1. Sc4IrAl3 (Pmmm): r2SCAN meta-GGA elastic modulus c11 117 GPa, elastic modulus c12 84.9 GPa, elastic modulus c13 94.3 GPa, elastic modulus c22 189 GPa, elastic modulus c23 4.9 GPa, elastic modulus c33 208 GPa
2. V3Co4B7 (Cmcm): r2SCAN meta-GGA V 3d PDOS at EF (states/eV/V atom) 1.05, Co 3d PDOS at EF (states/eV/Co atom) 0.92, B 2p PDOS at EF (states/eV/B atom) 0.10
3. Tl2TcCl6 (Fm-3m): r2SCAN+rVV10 magnetization M 0.00 μ_B/atom
4. Ba2InGe (P21/m): r2SCAN meta-GGA bulk modulus B0 28 GPa
5. Sc6MnIn2 (P-62m): r2SCAN meta-GGA density of states at the Fermi level 0.71 per eV per atom
6. Hf2Ni2Rh4B (I4/mmm): r2SCAN meta-GGA real permittivity ε′ at 633 nm 13, imaginary permittivity ε″ at 633 nm 28
7. Sc6SbP3S2 (C2/m): r2SCAN meta-GGA unscreened Drude plasma frequency ħω_p 3.97 eV, lowest of the three principal unscreened plasma energies 3.69 eV, lowest plasmon energy ħω_pl 17.88 eV, opaque-surface solar absorptance α_sol 60 %, visible light transmittance of a 10 nm film 45 %, energy width ΔE of the hyperbolic window 0.00 eV
8. SrPtS3 (Pnma): r2SCAN meta-GGA Pt 5d orbital occupancy per atom 8.3, Pt 5d-band center vs. VBM (occupied states) -4.15 eV, S 3p orbital occupancy per atom 4.8, S 3p-band center vs. VBM (occupied states) -2.86 eV
9. CaNi2Sn3 (C2/m): r2SCAN meta-GGA maximum ρλ over the transport axes 41.2 ×10⁻¹⁶ Ω m²
10. LaScSn (P4/nmm): r2SCAN meta-GGA imaginary part of the interband dielectric function at 0.5 eV 16, imaginary part of the interband dielectric function at 0.75 eV 18, imaginary part of the interband dielectric function at 1 eV 14, imaginary part of the interband dielectric function at 1.25 eV 15, imaginary part of the interband dielectric function at 1.5 eV 13, imaginary part of the interband dielectric function at 2 eV 18
11. MgP4 (P21/c): r2SCAN meta-GGA average QTAIM atomic volume of Mg 6.2 Å³, average QTAIM atomic volume of P 23.1 Å³
12. C14H12O4S (Cc): HSE06 hybrid DFT calculated minimum vertical gap between the valence and conduction bands 3.56 eV, calculated electronic band gap Eg with SOC included 3.54 eV
13. SrSc4Ag5 (P4/mmm): r2SCAN meta-GGA imaginary part of the interband dielectric function at 0.5 eV 94, imaginary part of the interband dielectric function at 0.75 eV 28, imaginary part of the interband dielectric function at 1 eV 11, imaginary part of the interband dielectric function at 1.25 eV 9.2, imaginary part of the interband dielectric function at 1.5 eV 8.0, imaginary part of the interband dielectric function at 2 eV 8.0
14. Zr4TiTe8 (C2/m): r2SCAN+rVV10 calculated electronic band gap Eg with SOC included 0.00 eV
15. ordered W0.2Mo0.8 (I4/m): r2SCAN meta-GGA unscreened Drude plasma frequency ħω_p 7.99 eV, lowest plasmon energy ħω_pl 10.98 eV, opaque-surface solar absorptance α_sol 35 %, visible light transmittance of a 10 nm film 14 %, energy width ΔE of the hyperbolic window 0.00 eV, interband ε2 averaged over 800–2500 nm 20
16. Lu4Al2O9 (P21/c): r2SCAN meta-GGA ΔHf -3.66 eV per atom